Compound  System  Method  Minimum principal value of the onsite force-constant tensor Φ_ii of the gallium atom [eV/Å²]  Ga self-force constant in the principal direction of intermediate stiffness [eV/Å²]  Largest eigenvalue of the on-site force-constant matrix of Ga [eV/Å²]
rutile SnO₂  Ga_Sn center, in the q = +1 charge state  PBEsol  9.6  19.7  21.2